Mg3MnTe4 in P-4m2 was studied in r²SCAN+rVV10, where its crystal density equals 4.04 g/cm3, its energy above the lowest-energy combination of other phases equals 10 meV/atom and its cohesive energy per atom equals 3.27 eV per atom.

Within r²SCAN, Mg4Nb2O9 in P-3c1, No. 165 is found to have a crystal density of 4.39 g/cm3, an energy above the lowest-energy combination of other phases of -16 meV/atom and a cohesive energy per atom of 6.02 eV per atom.

Ti3Si in P6_3/mmc, No. 194 was studied in r²SCAN, where its crystal density equals 4.61 g/cm3, its energy above the lowest-energy combination of other phases equals 59 meV/atom, its cohesive energy per atom equals 5.16 eV per atom and its electronic DOS g(E_F) equals 0.82 per eV per atom.

Within r²SCAN, Fe7PtN2 in P4/mmm, No. 123 is found to have a crystal density of 9.15 g/cm3, an energy above the lowest-energy combination of other phases of 18 meV/atom, a cohesive energy per atom of 4.93 eV per atom and an electronic DOS g(E_F) of 0.44 per eV per atom.

Within r²SCAN, Cu2MnGeTe4 in I-42m, No. 121 is found to have a crystal density of 5.70 g/cm3, an energy above the lowest-energy combination of other phases of 22 meV/atom and a cohesive energy per atom of 3.22 eV per atom.

Eu7Er8NbTe16 in R-3m, No. 166 was studied in r²SCAN+rVV10, where its crystal density equals 7.87 g/cm3, its energy above the lowest-energy combination of other phases equals 100 meV/atom and its electronic DOS g(E_F) equals 0.43 per eV per atom.

Within r²SCAN+rVV10, lithium orthothioborate (Li3BS3) in Pnma, No. 62 is found to have a crystal density of 1.71 g/cm3, an energy above the lowest-energy combination of other phases of 8 meV/atom and a cohesive energy per atom of 4.08 eV per atom.

SrYCuTe3 in Cmcm, No. 63 was studied in r²SCAN+rVV10, where its crystal density equals 5.87 g/cm3, its energy above the lowest-energy combination of other phases equals -18 meV/atom and its cohesive energy per atom equals 4.41 eV per atom.

Within r²SCAN, NiCoCr4S8 in F-43m, No. 216 is found to have a crystal density of 4.00 g/cm3, an energy above the lowest-energy combination of other phases of 2 meV/atom and a cohesive energy per atom of 4.27 eV per atom.

Within r²SCAN, Ba3Zn4 in Cmcm, No. 63 is found to have a crystal density of 5.17 g/cm3, an energy above the lowest-energy combination of other phases of 36 meV/atom, a cohesive energy per atom of 1.89 eV per atom and an electronic DOS g(E_F) of 0.70 per eV per atom.

Within r²SCAN, In17Sn12 in I-43m, No. 217 is found to have a crystal density of 7.01 g/cm3, a cohesive energy per atom of 2.64 eV per atom and an electronic DOS g(E_F) of 0.47 per eV per atom.

ordered AgIn0.5Al0.5Se2 in I-4, No. 82 was studied in r²SCAN+rVV10, where its crystal density equals 5.40 g/cm3, its energy above the lowest-energy combination of other phases equals 1 meV/atom and its cohesive energy per atom equals 3.55 eV per atom.

ZnSnAsP in I2_12_12_1, No. 24 was studied in r²SCAN, where its crystal density equals 5.04 g/cm3, its energy above the lowest-energy combination of other phases equals 5 meV/atom and its cohesive energy per atom equals 3.00 eV per atom.

Ca16LaMo15O48 in P1, No. 1 was studied in r²SCAN+U, where its crystal density equals 5.07 g/cm3 and its energy above the lowest-energy combination of other phases equals 24 meV/atom.

Within r²SCAN, Fe10AlB3 in Fm-3m, No. 225 is found to have a crystal density of 6.82 g/cm3, an energy above the lowest-energy combination of other phases of 90 meV/atom, a cohesive energy per atom of 5.04 eV per atom and an electronic DOS g(E_F) of 0.44 per eV per atom.

Within GGA-PBEsol, La3MgN in Pm-3m, No. 221 is found to have a crystal density of 5.69 g/cm3, an energy above the lowest-energy combination of other phases of -27 meV/atom and an electronic DOS g(E_F) of 0.91 per eV per atom.

Within r²SCAN, Hf2Zr2Co2In5 in Pbam, No. 55 is found to have a crystal density of 9.38 g/cm3, a cohesive energy per atom of 4.50 eV per atom and an electronic DOS g(E_F) of 0.48 per eV per atom.

SnGe2O6 in C2, No. 5 was studied in r²SCAN, where its crystal density equals 4.51 g/cm3, its energy above the lowest-energy combination of other phases equals 171 meV/atom and its cohesive energy per atom equals 4.78 eV per atom.

Within r²SCAN, dilithium oxalate (Li2C2O4) in P2_1/c, No. 14 is found to have a crystal density of 2.20 g/cm3, an energy above the lowest-energy combination of other phases of 59 meV/atom and a cohesive energy per atom of 5.43 eV per atom.

YMn6Ge6 in P6/mmm, No. 191 was studied in r²SCAN, where its crystal density equals 7.49 g/cm3, its energy above the lowest-energy combination of other phases equals 36 meV/atom, its cohesive energy per atom equals 3.88 eV per atom and its electronic DOS g(E_F) equals 0.26 per eV per atom.

Within r²SCAN, EuAu2Hg in Cmcm, No. 63 is found to have a crystal density of 13.41 g/cm3, an energy above the lowest-energy combination of other phases of 24 meV/atom, a cohesive energy per atom of 2.97 eV per atom and an electronic DOS g(E_F) of 0.64 per eV per atom.

Within r²SCAN, stannite copper magnesium tin selenide is found to have a crystal density of 5.07 g/cm3, an energy above the lowest-energy combination of other phases of 21 meV/atom and a cohesive energy per atom of 3.47 eV per atom. Experiment gives it a density of 5.188 g/cm³ (tetragonal, directly measured density).

Sn5Ta3O12F in P63/m was studied in r²SCAN, where its crystal density equals 6.15 g/cm3, its energy above the lowest-energy combination of other phases equals 267 meV/atom and its cohesive energy per atom equals 5.65 eV per atom.

Within r²SCAN, Hf2TcPt in Fm-3m, No. 225 is found to have a crystal density of 15.36 g/cm3, a cohesive energy per atom of 6.99 eV per atom and an electronic DOS g(E_F) of 0.759 per eV per atom.